DFT results

* Na₂U₃S₈ (C2/m): r2SCAN+rVV10 number of 6d electrons per uranium atom in filled states 2.5, number of 5f electrons per uranium atom in filled states 2.8, occupied U 5f band center relative to the valence band maximum -1.43 eV, number of 3p electrons per sulfur atom in filled states 4.4, occupied S 3p band center relative to the valence band maximum -2.72 eV
* Zn₆P₅ (R-3c): r²SCAN avg. Bader charge (Zn) 0.64 e, avg. Bader charge (P) -0.76 e